Simulation summary

## GaSn₃I₅BrCl₃ [P3̄, #147], (0001) surface
HSE06, with the vacuum from r2SCAN+rVV10 results
EA (HSE06, most stable surface): 4.91 eV